Crystal, Space group, Theory, Result
K2YbBe2F8, R-3m, r²SCAN, effective mass of electrons in the (001) plane 0.52 m_0; m_e* along c 0.65 m_0
PrNdO2Cl2, P4mm, r²SCAN, effective mass of electrons in the (001) plane 0.46 m_0; m_e* along c 0.71 m_0
RbKSn2Bi2, P3m1, r2SCAN+rVV10, effective mass of electrons in the (001) plane 0.19 m_0; m_e* along c 0.13 m_0
C17H17ClN2O3, P-1, r2SCAN+rVV10, electron effective mass along a direction 5° from [1−11] 8.4 m_0; electron effective mass along a direction 19° from [10−1] 17 m_0
CuInHfTe2S, Cmcm, r²SCAN, m_e*[100] 0.12 m_0; m_e* along c 0.68 m_0; effective mass of electrons along the crystallographic b axis 0.70 m_0
Rb3PO3S, R3c, r²SCAN, effective mass of electrons in the (001) plane 0.47 m_0; m_e* along c 0.39 m_0
LiBaPuSe3, Cmcm, r2SCAN+rVV10, m_e* along c 5.8 m_0; effective mass of electrons along the crystallographic b axis 28 m_0; m_e*[100] 29 m_0
Li2PbGeS4, I-42m, r²SCAN, effective mass of electrons in the (001) plane 0.44 m_0; m_e* along c 0.54 m_0
Ag2SbBS4, Pmn2_1, r²SCAN, m_e* along c 0.35 m_0; m_e*[100] 0.55 m_0; effective mass of electrons along the crystallographic b axis 3.0 m_0
BaRuO4Cl, P-1, r²SCAN, m_e* (3° from [100]) 3.7 m_0; electron effective mass along a direction 21° from [01−1] 7.9 m_0; electron effective mass along a direction 22° from [1−1−1] 28 m_0
MgNpO4, Cmmm, r²SCAN, m_e* along c 1.6 m_0; effective mass of electrons along the crystallographic b axis 21 m_0; m_e*[100] 21 m_0
Ra3In2UO9, P-3m1, r²SCAN, m_e* along c 27 m_0